Relaxed structures from a DFT study of the reaction O-H* + Ge(OEt)4 → O-Ge(OEt)3* + EtOH (first ligand exchange) on α-cristobalite SiO2(101) with 4.9 single silanols per nm²

They can include metastable forms, forms that only their symmetry keeps from distorting, and reference structures, such as a clean host or a free molecule. Many lattices were held, and may come from another functional. Learned potentials proposed many of the starting structures, and made any amorphous part.

A slab (8 C, 1 Ge, 36 H, 68 O and 32 Si atoms), relaxed in r2SCAN+rVV10 with the first 40 atoms held:
145
Lattice="12.8567 0 0 -2.0524 12.6918 0 0 0 27.5" pbc="T T F"
H 7.08 2.814 6
H 3.353 5.987 6
H -0.375 9.16 6
H 8.755 12.333 6
H 1.73 0.184 6.474
H 10.859 3.357 6.474
H 7.132 6.53 6.474
H 3.405 9.703 6.474
O 5.86 1.102 7.332
O 2.133 4.275 7.332
O 11.262 7.448 7.332
O 7.535 10.621 7.332
Si 6.589 2.542 7.355
Si 2.862 5.715 7.355
Si -0.866 8.888 7.355
Si 8.264 12.061 7.355
Si 2.254 0.294 7.843
O 9.266 0.518 7.774
Si 11.383 3.467 7.843
O 5.539 3.691 7.774
Si 7.656 6.64 7.843
O 1.812 6.864 7.774
Si 3.929 9.813 7.843
O 10.942 10.037 7.774
O 0 2.816 7.898
O 9.129 5.989 7.898
O 5.402 9.162 7.898
O 1.675 12.335 7.898
Si 5.232 0.017 8.345
O 2.383 1.84 8.29
Si 1.505 3.19 8.345
O 11.512 5.013 8.29
Si 10.634 6.363 8.345
O 7.785 8.186 8.29
Si 6.907 9.536 8.345
O 4.058 11.358 8.29
O 7.806 2.577 8.414
O 4.078 5.75 8.414
O 0.351 8.923 8.414
O 9.48 12.096 8.414
Si 9.11 1.722 8.849
Si 10.773 11.237 8.85
O 10.409 2.68 8.865
Si 5.379 4.892 8.853
O 6.68 5.849 8.866
Si 1.65 8.066 8.856
O 2.955 9.019 8.867
O -0.774 12.186 8.868
O 5.241 0.634 9.841
O 1.54 3.835 9.821
O 10.668 7.009 9.822
O 6.931 10.161 9.83
O 8.945 1.15 10.349
O 10.504 10.663 10.333
O 5.199 4.307 10.351
O 1.457 7.503 10.361
O 0.128 2.128 11.227
O 9.188 5.352 11.217
Si 4.598 0.379 11.302
Si 0.885 3.56 11.264
Si 9.993 6.757 11.259
O 5.473 8.533 11.296
Si 6.275 9.941 11.284
O 1.751 11.66 11.271
O -0.156 4.751 11.602
O 8.979 7.961 11.604
O 5.284 11.173 11.599
O 3.601 1.598 11.667
Si 11.052 10.831 11.845
Si 9.443 1.384 11.872
Si 5.678 4.525 11.883
Si 1.928 7.689 11.901
O -0.342 10.166 11.934
O 10.905 0.759 12.133
O 7.151 3.912 12.143
O 3.401 7.074 12.134
O 9.563 2.954 12.236
O 5.792 6.094 12.245
O -1.645 12.388 12.25
O 2.03 9.243 12.335
O 5.771 0.379 12.419
Si 12.464 1.092 12.369
O 2.042 3.594 12.39
Si 8.697 4.309 12.36
O 11.149 6.744 12.392
Si 4.943 7.461 12.396
O 7.447 9.955 12.399
Si 1.153 10.609 12.359
Si -0.387 5.877 12.743
O 8.376 0.644 12.825
Si 3.362 2.744 12.792
O 4.641 3.743 12.846
O 0.882 6.876 12.84
Si 8.755 9.079 12.757
O 10.036 10.062 12.846
Si 5.096 12.287 12.763
O -0.147 1.774 13.831
O 8.923 4.992 13.829
O 1.152 11.296 13.815
O 5.112 8.078 13.894
H 9.839 4.968 14.148
H 0.76 1.713 14.171
O 3.005 2.122 14.242
O -0.737 5.152 14.164
H 6.02 8.271 14.169
O 8.416 8.348 14.175
O 5.06 11.621 14.233
H 6.144 2.006 14.324
H -0.379 4.265 14.296
H 8.703 7.431 14.27
H 1.794 11.003 14.491
H 4.333 11.022 14.479
H 3.65 1.548 14.706
H 1.294 8.692 15.126
C 6.132 1.817 15.401
O 5.038 0.889 15.636
H 7.079 1.343 15.672
O 3.016 10.7 15.692
H 4.944 3.539 15.906
H 6.694 3.814 15.922
H 3.649 8.766 15.947
H 6.894 12.519 15.875
C 5.907 3.095 16.17
C 1.501 8.859 16.186
C 2.887 9.419 16.381
H 5.518 10.567 16.514
H 0.747 9.537 16.592
H 1.419 7.896 16.696
Ge 3.192 12.177 16.679
H 7.879 11.347 16.758
C 7.042 12.045 16.847
H 5.932 2.916 17.249
C 5.802 11.299 17.276
H 3.109 9.559 17.446
O 4.722 12.225 17.524
H 9.358 0.115 17.585
H 3.38 1.442 17.743
O 1.826 12.112 17.773
H 5.971 10.763 18.217
C 3.482 0.618 18.461
H 2.488 0.402 18.863
H 5.441 1.204 19.172
C 4.445 0.984 19.569
H 4.088 1.87 20.102
H 4.541 0.162 20.282

A slab (8 C, 1 Ge, 36 H, 68 O and 32 Si atoms), relaxed in r2SCAN+rVV10 with the first 40 atoms held:
145
Lattice="12.8567 0 0 -2.0524 12.6918 0 0 0 27.5" pbc="T T F"
H 7.08 2.814 6
H 3.353 5.987 6
H -0.375 9.16 6
H 8.755 12.333 6
H 1.73 0.184 6.474
H 10.859 3.357 6.474
H 7.132 6.53 6.474
H 3.405 9.703 6.474
O 5.86 1.102 7.332
O 2.133 4.275 7.332
O 11.262 7.448 7.332
O 7.535 10.621 7.332
Si 6.589 2.542 7.355
Si 2.862 5.715 7.355
Si -0.866 8.888 7.355
Si 8.264 12.061 7.355
Si 2.254 0.294 7.843
O 9.266 0.518 7.774
Si 11.383 3.467 7.843
O 5.539 3.691 7.774
Si 7.656 6.64 7.843
O 1.812 6.864 7.774
Si 3.929 9.813 7.843
O 10.942 10.037 7.774
O 0 2.816 7.898
O 9.129 5.989 7.898
O 5.402 9.162 7.898
O 1.675 12.335 7.898
Si 5.232 0.017 8.345
O 2.383 1.84 8.29
Si 1.505 3.19 8.345
O 11.512 5.013 8.29
Si 10.634 6.363 8.345
O 7.785 8.186 8.29
Si 6.907 9.536 8.345
O 4.058 11.358 8.29
O 7.806 2.577 8.414
O 4.078 5.75 8.414
O 0.351 8.923 8.414
O 9.48 12.096 8.414
Si 5.381 4.893 8.846
Si 10.772 11.236 8.848
Si 9.109 1.72 8.851
O 10.409 2.678 8.865
O 6.68 5.852 8.866
Si 1.653 8.067 8.86
O 2.955 9.022 8.866
O -0.774 12.185 8.87
O 5.228 0.636 9.832
O 1.548 3.809 9.839
O 10.677 7.014 9.819
O 6.912 10.188 9.822
O 5.21 4.293 10.334
O 10.48 10.652 10.324
O 8.94 1.148 10.352
O 1.493 7.504 10.371
O 9.224 5.336 11.211
Si 4.594 0.421 11.301
O 0.131 2.119 11.259
Si 0.903 3.543 11.292
Si 10.009 6.752 11.256
O 5.459 8.572 11.28
Si 6.268 9.978 11.283
O 1.779 11.69 11.357
O 3.594 1.647 11.628
O -0.13 4.745 11.622
O 8.977 7.942 11.599
O 5.279 11.195 11.646
Si 11.061 10.805 11.825
Si 9.448 1.369 11.875
Si 5.704 4.538 11.853
Si 1.948 7.707 11.917
O -0.329 10.147 11.856
O 10.907 0.734 12.125
O 7.172 3.921 12.123
O 9.576 2.938 12.243
O 5.83 6.116 12.171
O 3.427 7.107 12.193
O -1.641 12.359 12.238
O 2.041 9.261 12.342
O 5.797 0.503 12.378
Si 12.466 1.059 12.377
O 2.038 3.564 12.448
Si 8.72 4.3 12.355
O 11.168 6.749 12.386
Si 4.983 7.473 12.372
O 7.46 9.969 12.377
Si 1.133 10.606 12.386
Si -0.368 5.886 12.747
Si 8.754 9.075 12.736
O 8.392 0.629 12.846
Si 3.405 2.759 12.798
O 4.652 3.798 12.824
O 0.902 6.881 12.841
O 10.058 10.026 12.838
Si 5.055 12.337 12.776
O 8.94 4.985 13.822
O 0.959 11.226 13.849
O -0.16 1.702 13.859
O 5.282 8.054 13.876
H 9.853 4.954 14.15
H 6.227 8.118 14.102
O 8.36 8.345 14.146
H 0.729 1.594 14.222
H 6.616 2.308 14.226
O -0.732 5.181 14.174
O 4.831 11.632 14.204
O 3.209 2.094 14.256
H 8.736 7.469 14.3
H -0.322 4.327 14.353
H 1.579 11.187 14.613
H 3.995 1.665 14.67
H 4.571 9.337 14.985
H 2.824 7.585 15.074
H 9.25 0.016 15.335
C 6.506 2.085 15.294
O 5.518 1.05 15.448
H 1.726 8.881 15.594
H 7.475 1.734 15.667
H 5.092 3.662 15.695
Ge 4.003 12.034 15.718
O 4.284 9.784 15.805
H 6.791 4.126 15.885
C 2.464 8.152 15.937
C 6.069 3.32 16.047
O 2.356 11.427 16.056
H 3.224 0.446 16.264
H 8.432 12.088 16.437
C 7.432 12.529 16.388
H 6.396 10.637 16.499
H 1.969 7.448 16.612
C 3.609 8.837 16.648
C 1.416 12.224 16.812
H 9.51 0.797 16.91
H 0.512 11.608 16.856
H 4.348 8.105 16.999
C 6.425 11.596 17.025
H 6.003 3.116 17.119
O 5.11 12.177 17.069
H 3.261 9.411 17.508
H 6.687 11.397 18.069
H 4.876 0.472 18.152
C 1.927 12.54 18.197
H 2.168 11.624 18.743
H 3.216 0.393 18.759

A slab (8 C, 1 Ge, 36 H, 68 O and 32 Si atoms), relaxed in r2SCAN+rVV10 with the first 40 atoms held:
145
Lattice="12.8567 0 0 -2.0524 12.6918 0 0 0 27.5" pbc="T T F"
H 7.08 2.814 6
H 3.353 5.987 6
H -0.375 9.16 6
H 8.755 12.333 6
H 1.73 0.184 6.474
H 10.859 3.357 6.474
H 7.132 6.53 6.474
H 3.405 9.703 6.474
O 5.86 1.102 7.332
O 2.133 4.275 7.332
O 11.262 7.448 7.332
O 7.535 10.621 7.332
Si 6.589 2.542 7.355
Si 2.862 5.715 7.355
Si -0.866 8.888 7.355
Si 8.264 12.061 7.355
Si 2.254 0.295 7.843
O 9.267 0.518 7.773
Si 11.383 3.467 7.843
O 5.539 3.691 7.773
Si 7.656 6.64 7.843
O 1.812 6.864 7.773
Si 3.929 9.813 7.843
O 10.941 10.037 7.773
O 0 2.816 7.898
O 9.129 5.989 7.898
O 5.402 9.162 7.898
O 1.675 12.335 7.898
Si 5.232 0.017 8.345
O 2.383 1.84 8.29
Si 1.505 3.19 8.345
O 11.512 5.013 8.29
Si 10.634 6.363 8.345
O 7.785 8.186 8.29
Si 6.907 9.536 8.345
O 4.058 11.358 8.29
O 7.806 2.577 8.414
O 4.078 5.75 8.414
O 0.351 8.923 8.414
O 9.481 12.096 8.414
Si 5.379 4.892 8.849
Si 10.774 11.238 8.848
Si 9.11 1.721 8.85
O 10.408 2.68 8.863
O 6.68 5.849 8.865
Si 1.65 8.065 8.852
O 2.954 9.02 8.868
O -0.773 12.187 8.868
O 5.246 0.635 9.843
O 1.538 3.834 9.821
O 10.676 7.009 9.821
O 6.911 10.167 9.832
O 5.2 4.296 10.34
O 1.454 7.479 10.347
O 10.51 10.665 10.333
O 8.953 1.146 10.35
O 0.138 2.112 11.226
O 9.207 5.334 11.204
Si 4.606 0.38 11.307
Si 0.884 3.551 11.261
Si 10 6.745 11.254
O 5.47 8.534 11.294
Si 6.273 9.942 11.296
O 1.754 11.661 11.255
O -0.163 4.734 11.605
O 8.978 7.942 11.597
O 3.602 1.595 11.677
O 5.285 11.161 11.659
Si 11.058 10.822 11.846
Si 9.443 1.373 11.878
Si 5.689 4.523 11.866
Si 1.938 7.664 11.88
O -0.332 10.162 11.935
O 10.909 0.751 12.144
O 7.16 3.903 12.122
O 3.41 7.045 12.108
O 9.57 2.943 12.244
O 5.813 6.092 12.215
O 2.047 9.224 12.289
Si 1.175 10.589 12.327
O -1.642 12.376 12.268
O 5.764 0.374 12.439
Si 12.468 1.084 12.372
O 2.042 3.59 12.386
Si 8.704 4.299 12.351
O 11.156 6.738 12.389
Si 4.948 7.447 12.381
O 7.459 9.938 12.396
Si -0.383 5.869 12.74
O 8.376 0.635 12.829
Si 3.371 2.755 12.789
O 4.642 3.759 12.831
O 0.891 6.863 12.827
Si 8.762 9.057 12.754
O 10.046 10.039 12.838
Si 5.085 12.286 12.817
O -0.133 1.772 13.833
O 8.921 4.999 13.814
O 1.22 11.248 13.799
O 5.1 8.038 13.888
H 0.792 1.79 14.126
H 9.833 4.975 14.141
O 3.003 2.161 14.247
O -0.726 5.153 14.167
H 8.686 7.394 14.248
H 5.993 8.279 14.171
O 8.439 8.324 14.172
H -0.379 4.262 14.297
O 5.039 11.669 14.301
H 6.258 2.138 14.39
H 1.873 10.912 14.449
H 4.234 11.305 14.708
H 3.647 1.675 14.801
H 1.418 8.596 15.063
H 1.969 0.034 15.21
H 10.447 11.813 15.209
H -1.194 10.527 15.278
C 6.242 2.48 15.427
H 5.499 3.276 15.519
H 7.225 2.902 15.656
H 3.809 8.949 15.692
O 2.888 10.763 15.809
C -1.625 11.367 15.827
O 4.611 0.828 16.068
C 1.716 8.628 16.115
C -0.568 12.398 16.133
H 6.678 0.54 16.249
C 3.009 9.389 16.291
C 5.944 1.344 16.369
H 1.85 7.596 16.451
H 1.056 0.581 16.637
H 0.903 9.077 16.693
H 10.775 10.993 16.747
Ge 2.127 11.998 16.857
O 0.406 11.816 17.036
H 3.323 9.419 17.339
H 5.953 1.678 17.412
O 2.861 11.748 18.427
H 3.515 1.366 18.901
H 1.121 11.658 19.568
C 2.114 12.119 19.6
C 4.054 0.928 19.748
H 5.043 1.388 19.807
H 2.665 11.684 20.438
H 3.502 1.178 20.658

A slab (8 C, 1 Ge, 36 H, 68 O and 32 Si atoms), relaxed in r2SCAN+rVV10 with the first 40 atoms held:
145
Lattice="12.8567 0 0 -2.0524 12.6918 0 0 0 27.5" pbc="T T F"
H 7.08 2.814 6
H 3.353 5.987 6
H -0.375 9.16 6
H 8.755 12.333 6
H 1.73 0.184 6.474
H 10.859 3.357 6.474
H 7.132 6.53 6.474
H 3.405 9.703 6.474
O 5.86 1.102 7.332
O 2.133 4.275 7.332
O 11.262 7.448 7.332
O 7.535 10.621 7.332
Si 6.589 2.542 7.355
Si 2.862 5.715 7.355
Si -0.866 8.888 7.355
Si 8.264 12.061 7.355
Si 2.254 0.295 7.843
O 9.267 0.518 7.773
Si 11.383 3.467 7.843
O 5.539 3.691 7.773
Si 7.656 6.64 7.843
O 1.812 6.864 7.773
Si 3.929 9.813 7.843
O 10.941 10.037 7.773
O 0 2.816 7.898
O 9.129 5.989 7.898
O 5.402 9.162 7.898
O 1.675 12.335 7.898
Si 5.232 0.017 8.345
O 2.383 1.84 8.29
Si 1.505 3.19 8.345
O 11.512 5.013 8.29
Si 10.634 6.363 8.345
O 7.785 8.186 8.29
Si 6.907 9.536 8.345
O 4.058 11.358 8.29
O 7.806 2.577 8.414
O 4.078 5.75 8.414
O 0.351 8.923 8.414
O 9.481 12.096 8.414
Si 9.11 1.721 8.849
Si 5.379 4.892 8.849
Si 10.774 11.238 8.849
O 10.408 2.68 8.863
O 6.68 5.849 8.865
Si 1.651 8.065 8.853
O 2.954 9.02 8.867
O -0.773 12.186 8.868
O 5.248 0.633 9.844
O 1.541 3.836 9.82
O 10.675 7.006 9.822
O 6.911 10.168 9.831
O 8.951 1.146 10.349
O 5.199 4.295 10.339
O 1.456 7.483 10.349
O 10.506 10.666 10.335
O 0.134 2.113 11.212
O 9.195 5.343 11.21
Si 4.607 0.379 11.307
Si 0.881 3.551 11.257
Si 9.999 6.748 11.257
O 5.471 8.537 11.297
Si 6.273 9.946 11.295
O 1.755 11.661 11.261
O -0.166 4.734 11.599
O 8.985 7.953 11.599
O 3.603 1.596 11.67
O 5.286 11.166 11.656
Si 11.057 10.825 11.847
Si 9.441 1.377 11.876
Si 5.684 4.523 11.867
Si 1.937 7.667 11.884
O -0.334 10.165 11.93
O 10.907 0.755 12.142
O 7.154 3.902 12.128
O 3.41 7.052 12.114
O 9.568 2.948 12.238
O 5.81 6.092 12.213
O 2.041 9.226 12.299
Si 1.17 10.592 12.334
O -1.642 12.381 12.263
O 5.764 0.377 12.441
Si 12.467 1.087 12.362
O 2.034 3.584 12.386
Si 8.698 4.301 12.353
O 11.153 6.734 12.392
Si 4.95 7.45 12.383
O 7.461 9.946 12.394
Si -0.383 5.865 12.739
O 8.375 0.642 12.828
Si 3.366 2.752 12.784
O 4.632 3.761 12.829
O 0.89 6.86 12.826
Si 8.763 9.066 12.756
O 10.047 10.048 12.847
Si 5.087 12.289 12.815
O -0.127 1.785 13.819
O 8.918 4.993 13.819
O 1.207 11.253 13.806
O 5.112 8.038 13.89
H 0.801 1.799 14.105
H 9.831 4.971 14.142
O 2.999 2.146 14.24
O -0.72 5.141 14.163
H 6.008 8.272 14.167
O 8.428 8.33 14.17
H -0.382 4.244 14.277
H 8.691 7.405 14.253
O 5.047 11.671 14.299
H 6.236 2.138 14.35
H 1.861 10.914 14.454
H 4.243 11.301 14.706
H 3.644 1.65 14.783
H 1.512 8.563 15.016
H -0.216 12.582 15.279
C 6.239 2.492 15.383
H 5.497 3.29 15.479
H 7.226 2.916 15.589
H 3.874 8.965 15.705
O 2.916 10.762 15.798
O 4.629 0.832 16.06
C 1.778 8.607 16.075
H 6.7 0.569 16.227
C 5.959 1.367 16.342
C 3.052 9.39 16.284
H -1.405 11.797 16.32
C -0.541 12.468 16.318
H 0.312 1.552 16.44
H 1.918 7.58 16.423
H 0.943 9.049 16.626
H 2.008 1.801 16.889
Ge 2.185 11.998 16.862
C 1.167 1.104 16.954
O 0.472 11.778 17.085
H 3.341 9.427 17.339
H 5.974 1.714 17.381
H 0.9 0.965 18.005
O 2.972 11.761 18.408
H 3.694 1.411 18.92
H 1.269 11.713 19.607
C 2.273 12.152 19.604
C 4.251 0.964 19.75
H 5.252 1.401 19.774
H 2.843 11.709 20.426
H 3.734 1.23 20.677

A slab (8 C, 1 Ge, 36 H, 68 O and 32 Si atoms), relaxed in r2SCAN+rVV10 with the first 40 atoms held:
145
Lattice="12.8567 0 0 -2.0524 12.6918 0 0 0 27.5" pbc="T T F"
H 7.08 2.814 6
H 3.353 5.987 6
H -0.375 9.16 6
H 8.755 12.333 6
H 1.73 0.184 6.474
H 10.859 3.357 6.474
H 7.132 6.53 6.474
H 3.405 9.703 6.474
O 5.86 1.102 7.332
O 2.133 4.275 7.332
O 11.262 7.448 7.332
O 7.535 10.621 7.332
Si 6.589 2.542 7.355
Si 2.862 5.715 7.355
Si -0.866 8.888 7.355
Si 8.264 12.061 7.355
Si 2.254 0.295 7.843
O 9.267 0.518 7.773
Si 11.383 3.467 7.843
O 5.539 3.691 7.773
Si 7.656 6.64 7.843
O 1.812 6.864 7.773
Si 3.929 9.813 7.843
O 10.941 10.037 7.773
O 0 2.816 7.898
O 9.129 5.989 7.898
O 5.402 9.162 7.898
O 1.675 12.335 7.898
Si 5.232 0.017 8.345
O 2.383 1.84 8.29
Si 1.505 3.19 8.345
O 11.512 5.013 8.29
Si 10.634 6.363 8.345
O 7.785 8.186 8.29
Si 6.907 9.536 8.345
O 4.058 11.358 8.29
O 7.806 2.577 8.414
O 4.078 5.75 8.414
O 0.351 8.923 8.414
O 9.481 12.096 8.414
Si 9.111 1.721 8.85
Si 10.774 11.238 8.848
O 10.409 2.681 8.864
Si 5.378 4.891 8.854
O 6.68 5.848 8.866
Si 1.65 8.065 8.852
O 2.954 9.019 8.868
O -0.773 12.187 8.868
O 5.245 0.632 9.846
O 1.527 3.852 9.809
O 10.678 7.012 9.82
O 6.918 10.161 9.833
O 5.196 4.3 10.349
O 1.451 7.48 10.348
O 10.506 10.669 10.334
O 8.962 1.148 10.351
O 0.161 2.12 11.234
O 9.209 5.341 11.204
Si 4.61 0.38 11.313
Si 0.886 3.57 11.254
Si 10.002 6.752 11.254
O 5.48 8.527 11.303
Si 6.279 9.938 11.296
O 1.759 11.661 11.269
O -0.174 4.739 11.606
O 8.982 7.95 11.596
O 5.292 11.163 11.645
O 3.605 1.594 11.684
Si 11.059 10.826 11.844
Si 9.454 1.377 11.878
Si 5.691 4.515 11.878
Si 1.937 7.663 11.881
O -0.334 10.16 11.924
O 10.924 0.764 12.148
O 7.166 3.904 12.12
O 3.409 7.044 12.104
O 9.575 2.948 12.243
O 5.805 6.084 12.237
O 2.068 3.641 12.347
Si 8.709 4.303 12.349
O 2.046 9.222 12.293
Si 1.17 10.584 12.331
O -1.633 12.379 12.268
O 5.771 0.371 12.444
Si 12.485 1.092 12.378
O 11.155 6.747 12.391
Si 4.946 7.444 12.389
O 7.461 9.941 12.401
Si -0.386 5.874 12.743
O 8.386 0.635 12.824
Si 3.361 2.767 12.78
O 0.892 6.863 12.831
Si 8.767 9.062 12.757
O 10.049 10.048 12.843
Si 5.098 12.282 12.808
O 4.664 3.731 12.854
O -0.108 1.776 13.838
O 8.923 5.003 13.813
O 1.191 11.228 13.811
O 5.084 8.04 13.895
H 0.826 1.82 14.11
H 9.835 4.981 14.14
O 2.917 2.189 14.222
O -0.731 5.158 14.169
H 8.685 7.391 14.24
H 5.97 8.305 14.176
O 8.453 8.326 14.175
H -0.381 4.268 14.301
O 5.064 11.646 14.284
H 1.868 10.924 14.45
H 4.253 11.319 14.71
H 6.083 1.602 14.771
H 3.516 1.663 14.8
H 1.442 8.622 15.237
H 1.992 0.018 15.255
H 10.524 11.695 15.325
H -1.063 10.471 15.465
H 3.852 9.03 15.743
C 5.833 1.532 15.834
O 2.912 10.836 15.808
O 4.517 0.914 15.907
H 5.024 3.518 15.986
C -1.529 11.322 15.967
C -0.519 12.416 16.202
H 6.575 0.886 16.31
H 6.752 3.395 16.345
C 1.784 8.707 16.272
C 3.073 9.49 16.354
C 5.785 2.899 16.468
H 1.07 0.606 16.658
H 1.949 7.694 16.651
Ge 2.196 12.122 16.821
H 0.992 9.173 16.864
H 10.889 10.984 16.908
O 0.493 11.941 17.132
H 3.434 9.578 17.383
H 5.561 2.831 17.536
O 3.085 12.05 18.322
H 3.87 0.743 19.256
C 2.477 12.596 19.51
H 0.886 11.154 19.665
H 5.356 0.299 20.109
C 1.718 11.53 20.266
H 2.378 10.697 20.519
H 1.312 11.942 21.195

A slab (8 C, 1 Ge, 36 H, 68 O and 32 Si atoms), relaxed in r2SCAN+rVV10 with the first 40 atoms held:
145
Lattice="12.8567 0 0 -2.0524 12.6918 0 0 0 27.5" pbc="T T F"
H 7.08 2.814 6
H 3.353 5.987 6
H -0.375 9.16 6
H 8.755 12.333 6
H 1.73 0.184 6.474
H 10.859 3.357 6.474
H 7.132 6.53 6.474
H 3.405 9.703 6.474
O 5.86 1.102 7.332
O 2.133 4.275 7.332
O 11.262 7.448 7.332
O 7.535 10.621 7.332
Si 6.589 2.542 7.355
Si 2.862 5.715 7.355
Si -0.866 8.888 7.355
Si 8.264 12.061 7.355
Si 2.254 0.294 7.843
O 9.266 0.518 7.774
Si 11.383 3.467 7.843
O 5.539 3.691 7.774
Si 7.656 6.64 7.843
O 1.812 6.864 7.774
Si 3.929 9.813 7.843
O 10.942 10.037 7.774
O 0 2.816 7.898
O 9.129 5.989 7.898
O 5.402 9.162 7.898
O 1.675 12.335 7.898
Si 5.232 0.017 8.345
O 2.383 1.84 8.29
Si 1.505 3.19 8.345
O 11.512 5.013 8.29
Si 10.634 6.363 8.345
O 7.785 8.186 8.29
Si 6.907 9.536 8.345
O 4.058 11.358 8.29
O 7.806 2.577 8.414
O 4.078 5.75 8.414
O 0.351 8.923 8.414
O 9.48 12.096 8.414
Si 9.103 1.721 8.847
Si 5.38 4.894 8.849
O 10.411 2.67 8.868
O 6.681 5.852 8.864
Si 1.649 8.063 8.853
O 2.953 9.018 8.868
Si 10.778 11.24 8.854
O -0.77 12.188 8.869
O 5.217 0.624 9.845
O 1.577 3.827 9.821
O 10.686 7.011 9.819
O 6.931 10.164 9.835
O 8.875 1.15 10.34
O 5.216 4.306 10.342
O 1.434 7.466 10.34
O 10.549 10.7 10.362
O 0.204 2.074 11.196
O 9.279 5.274 11.187
Si 4.635 0.386 11.336
Si 0.94 3.518 11.264
Si 10.039 6.701 11.256
O 5.484 8.503 11.259
Si 6.285 9.907 11.291
O 1.837 11.639 11.379
O -0.145 4.674 11.586
O 9 7.88 11.624
O 3.613 1.576 11.723
O 5.292 11.119 11.666
Si 9.445 1.324 11.842
Si 5.724 4.525 11.864
Si 1.944 7.619 11.869
Si 11.07 10.842 11.889
O 10.918 0.675 11.951
O 3.425 7.005 12.04
O -0.319 10.192 12.021
O 7.198 3.902 12.094
O 5.85 6.094 12.23
Si 12.435 1.095 12.322
O 9.582 2.878 12.266
Si 8.745 4.259 12.34
O 2.033 9.171 12.299
O 5.855 0.436 12.395
O 2.079 3.565 12.402
O 11.203 6.696 12.381
Si 4.948 7.429 12.355
O 7.464 9.874 12.405
Si 1.21 10.56 12.412
O -1.668 12.381 12.384
Si -0.35 5.798 12.731
Si 3.425 2.757 12.829
O 4.687 3.766 12.826
O 0.93 6.781 12.82
Si 8.783 9.012 12.759
O 10.045 10.023 12.847
Si 5.11 12.27 12.798
O 8.462 0.538 12.852
O -0.303 1.924 13.716
O 8.972 4.977 13.793
O 5.031 8.06 13.849
O 1.348 11.168 13.907
H 9.887 4.95 14.113
O -0.698 5.048 14.14
H -0.751 8.506 14.105
H -0.42 4.12 14.185
H 8.649 7.339 14.226
H 5.902 8.299 14.184
O 8.528 8.298 14.203
O 3.326 2.221 14.34
O 4.96 11.641 14.286
H 12.381 1.401 14.536
H 0.632 10.937 14.532
H 4.152 11.143 14.455
H 8.748 11.873 14.592
H 2.57 1.711 14.669
H 9.77 1.381 15.249
C -0.636 8.368 15.182
H -1.017 7.377 15.443
H 0.429 8.396 15.429
O -0.848 10.72 15.529
C 8.812 12.26 15.616
H 10.398 9.403 15.655
H 8.776 0.016 15.76
O 12.12 0.291 15.751
H 3.936 0.247 15.948
C 9.734 0.517 15.918
C -1.397 9.431 15.923
O 1.934 0.695 16.152
H 8.806 11.405 16.304
Ge -1.355 12.171 16.378
C 3.228 0.419 16.763
H 9.792 0.871 16.951
H 3.678 2.501 16.989
H -1.299 9.321 17.008
H 1.115 12.198 17.369
C 3.634 1.601 17.605
H 4.625 1.428 18.035
O -1.587 11.705 18.054
H 2.925 1.763 18.422
H 0.224 1.028 18.587
C 12.818 0.024 18.949
H 9.671 12.648 18.972
C -1.506 12.477 20.319
H -0.418 12.572 20.294
H -1.756 11.474 20.671
H 0.15 0.513 21.032
